Calculated properties

the reaction Ni(EtCp)2* → Ni(EtCp)* + (EtCp)* on Al/Ni-terminated NiAl(110) precovered with 7.3 CH3 per nm² (supercell area of 1.64 nm²) was studied in RPBE//rev-vdW-DF2 (remark: the barrier may be too high, as the path starts above the reactants' lowest state; a lower path, on which other bonds change too, may exist; the reactant is unbound in this method, so this means little), where its activation energy from the adsorbed reactant equals 3.56 eV.
Within r2SCAN meta-GGA, a complex of lithium substituting for zinc and lithium substituting for zinc in sphalerite ZnSe (net charge 0 e) is found to have a Bader charge of one Zn atom 5.0 Å from the defect center of 0.80 e, a Bader charge of one Zn atom 5.1 Å from the defect center of 0.80 e, a mean Bader charge on 2 Zn atoms at 5.2 Å from the defect centre of 0.80 e, a Bader charge of one Zn atom 5.9 Å from the defect center of 0.80 e and a Bader charge of one Zn atom 6.5 Å from the defect center of 0.76 e.
Within transition-state theory with Eckart tunneling on ωB97M-V//ωB97X-D3(BJ), the gas-phase abstraction reaction of Nb(CH3)3Cl2 with CH3 to give Nb(CH3)3Cl and CH3Cl (remark: not checked against measurements) is found to have a log10 of the per-collision reaction probability at 100 °C in the high-pressure limit of -12.8, a log10 of the per-collision reaction probability at 200 °C in the high-pressure limit of -10.9, a log10 of the per-collision reaction probability at 300 °C in the high-pressure limit of -9.5 and a log10 of the per-collision reaction probability at 400 °C in the high-pressure limit of -8.6.
Within r2SCAN+rVV10, a ferroelectric Pca2_1 HfO2(001) film sandwiched between Zr(0001) electrodes under short-circuit conditions (8 cation planes thick, hcp Zr strained to fit the film, abrupt single-domain model, polarization counted from cubic fluorite, planes counted from the interface that the polarization points away from) (remark: not checked against measurements; the electrode is strained by up to 7.1%; an electrode reconstructed) is found to have a layer-resolved out-of-plane cation–anion polar shift (cation layer 2) of 0.30 Å, a layer-resolved out-of-plane cation–anion polar shift (cation layer 3) of 0.30 Å, a layer-resolved out-of-plane cation–anion polar shift (cation layer 4) of 0.30 Å, a layer-resolved out-of-plane cation–anion polar shift (cation layer 5) of 0.30 Å, a layer-resolved out-of-plane cation–anion polar shift (cation layer 6) of 0.30 Å and a layer-resolved out-of-plane cation–anion polar shift (cation layer 7) of 0.30 Å.